the aqueous reaction H11N5Si3 (SMILES N[Si]1(N)N[SiH2]N[SiH2]N1) + H3PO4 → Si(NH2)2(OP(O)(OH)2)(NHSiH2NHSiH2NH2) (undissociated molecules at 1 mol/L in pure water, no explicit solvent) was studied in PBE0-D3(BJ)/SMD//B3LYP-D4 (remark: checked against only a few measurements), where its Gibbs energy of reaction at 25 °C equals -72.6 kJ/mol.

Within ωB97M-V/C-PCM//B3LYP-D4, the aqueous reaction H3PO4 + Zr(OH)3(OZrF3) → ZrF3(OP(O)(OH)2) + Zr(OH)4 (undissociated molecules at 1 mol/L in pure water, no explicit solvent) (remark: checked against only a few measurements) is found to have a Gibbs energy of reaction at 25 °C of 14.9 kJ/mol.

the aqueous reaction H2O2 + Sn(OH)3(OIn(OH)2(H2O)) → Sn(OH)3(OOH) + In(OH)3(H2O) (undissociated molecules at 1 mol/L in pure water, no explicit solvent) was studied in LC-ωPBE-D3(BJ)/SMD//B3LYP-D4 (remark: checked against only a few measurements), where its Gibbs energy of reaction at 25 °C equals 22.2 kJ/mol.

Within r2SCAN-D4/SMD//B3LYP-D4, the aqueous reaction HF + H6O10Si6 (SMILES O[Si]12O[SiH]3O[SiH]4O[SiH](O3)O[SiH](O[SiH](O4)O1)O2) → H7FO10Si6 (SMILES O[SiH]1O[SiH]2O[SiH](O1)O[SiH]1O[SiH](O2)O[Si](O)(F)O1) (1 M undissociated species in pure water, implicit solvent only) (remark: checked against only a few measurements; the continuum hydrates HF too weakly) is found to have a Gibbs energy of reaction at 25 °C of -22.1 kJ/mol.